Task: estimate the DFT-HSE06 result for the Sb(N) defect in GaN (charge +2, spin 1, about C1 symmetry, nucleus: Ga with 3 N at 1.91 Å and 1 Sb at 2.55 Å, 2.55 Å from the atom with the most spin) (remark: the ground state is unsure; the isotropic part lacks core polarization).
Answer: principal ⁶⁹Ga hyperfine value (smallest in size) -63.8 MHz, principal ⁶⁹Ga hyperfine value (middle in size) -103 MHz and principal ⁶⁹Ga hyperfine value (largest in size) -103 MHz

Task: estimate the DFT-HSE06 result for V(Ga)-H(i) in monoclinic Ga2O3 (charge -1, spin 1/2, on the Ga site with 4 O at a mean 1.84 Å, about Cs symmetry, nucleus: Ga with 4 O at 1.82 to 1.86 Å, 4.27 Å from the atom with the most spin) (remark: the isotropic part lacks core polarization).
Answer: principal ⁶⁹Ga hyperfine value (smallest in size) -3.29 MHz, principal ⁶⁹Ga hyperfine value (middle in size) -4.44 MHz and principal ⁶⁹Ga hyperfine value (largest in size) -4.46 MHz

Task: estimate the DFT-HSE06 result for N(As)-V(As) in GaAs (charge 0, spin 1/2, about C1 symmetry, nucleus: Ga with 4 As at 2.45 to 2.46 Å, 4.08 Å from the atom with the most spin) (remark: this charge is never the stable one; the isotropic part lacks core polarization).
Answer: principal ⁶⁹Ga hyperfine value (smallest in size) 70.9 MHz, principal ⁶⁹Ga hyperfine value (middle in size) 72.5 MHz and principal ⁶⁹Ga hyperfine value (largest in size) 86.5 MHz

Q: What does DFT-HSE06 give for Sn(Ga)-V(Ga) in InGaZnO4 [P2/m, monoclinic] (Ga and Zn ordered in rows, charge -1, spin 1/2, about C1 symmetry, nucleus: Ga with 5 O at 1.85 to 2.21 Å, 1.88 Å from the atom with the most spin) (remark: this charge is never the stable one; the isotropic part lacks core polarization)?
A: The principal ⁶⁹Ga hyperfine value (smallest in size) is -90.0 MHz, the principal ⁶⁹Ga hyperfine value (middle in size) is -91.5 MHz and the principal ⁶⁹Ga hyperfine value (largest in size) is -93.2 MHz.